Crystal & Functional & Remark & Reaction enthalpy at 298 K [kJ/mol] & Gibbs energy of reaction at 100 °C and 1 bar [kJ/mol] & Gibbs energy of reaction at 200 °C and 1 bar [kJ/mol] & Gibbs energy of reaction at 300 °C and 1 bar [kJ/mol] & Gibbs energy of reaction at 400 °C and 1 bar [kJ/mol] \\
\hline
the gas-phase protolysis RhClF5 + HCl → RhCl2F4 + HF & ωB97M-V//ωB97X-D3(BJ) & this method missed its lab check on transition metals' reaction enthalpies; a species has a lower, rearranged form & -92.4 & -90.8 & -90.6 & -90.5 & -90.4 \\